Computed values

Compound  Symmetry  Theory  Remark  Calculated band gap [eV]
TlVF6  P42/mcm  r2SCAN  -  2.1
ErPdPt2  P4/mmm  r2SCAN  4f levels left out  0.0
MgNiO2  P4/mmm  r2SCAN+U+rVV10  -  3.6
BaMgHg2O4  I4/mcm  HSE06  -  3.5
In2ZrBr6  P4/mnc  HSE06  -  2.9
LiPrPtSn  Pnnm  HSE06  4f levels left out  0.0
BaAlO(BO3)  P3  r2SCAN  -  4.4
BaCu4S3  Cmcm  HSE06  -  0.8